Compound, Symmetry, Functional, Formation energy [eV per atom], observed
GdCu4In, F-43m, GGA-PBE, -0.3, -
Cs₂I₄Pd, "I4/mmm, no. 139", r²SCAN, -1.1, -
IrPb₂, "I4/mcm, no. 140", r²SCAN, 0.1, -
rock-salt AgCl, Fm-3m, r2SCAN+rVV10, -0.7, "formation enthalpy -30.4 kcal/mol, or -0.659 eV/atom (298 K)"
Rb2OsO4, P-62m, HSE, -1.4, -
Sr2FeVO6, Cmmm, r2SCAN+U, -2.7, -
K₃NiO₅Si, "C2/m, no. 12", r²SCAN, -2.0, -
Ca₄HgO₅, "C2, no. 5", r²SCAN, -2.7, -
CrRbS, "P4/nmm, no. 129", r²SCAN, -0.8, -
SrIr2GeAs, P4/nmm, r²SCAN, -0.7, -
BaBe₂N₂, "I4/mmm, no. 139", r2SCAN+rVV10, -1.1, -
Ta3C2, R-3m, r2SCAN+rVV10, -0.7, -
CuNi₂Ti, "P4/mmm, no. 123", r²SCAN, -0.2, -
CoAlF6, Fm-3m, GGA-PBE, -2.6, -
Li₃O₅V₂, "P2₁/m, no. 11", r2SCAN+U, -2.5, -
LuAuSe2, Pnma, r2SCAN+rVV10, -1.3, -
Hf₄Ni₇Sn₆, "Im3̄m, no. 229", GGA-PBE, -0.3, -
Heusler ErInPd₂, -, r²SCAN, -0.9, -
BiLi₈Pb₂, "R3̄m, no. 166", r²SCAN, -0.5, -
FeO₈P₂Si, "C2/m, no. 12", r2SCAN+U, -2.5, -
barium thorium oxide (BaThO₃), "I4/mmm, no. 139", r²SCAN, -3.6, -
CsRu(PO4)2, C2/m, r²SCAN, -2.0, -
cubic lutetium digermanate, -, r²SCAN, -2.8, -
Ag₃Cs₂F₁₂Zr, "R3̄m, no. 166", r²SCAN, -2.5, -
BiCs, "P4₁22, no. 91", GGA-PBE, -0.3, -
FeMn₃Te₄, "I4̄2m, no. 121", r2SCAN+rVV10, -0.4, -
F₄NiOTl₄, "P4/nmm, no. 129", r2SCAN+U, -1.7, -
sodium cyanate (NaOCN), "P3₁, no. 144", GGA-PBE, -0.9, -
INa₂Ni₂O₄, "Cm, no. 8", r²SCAN, -1.3, -
Yb2NiSi, Amm2, GGA-PBE, -0.5, -
I₂La₅Te₄, "R3̄m, no. 166", vdW-DF3-opt2, -1.6, -
KMnO₂, "P2₁/m, no. 11", r2SCAN+rVV10, -2.0, -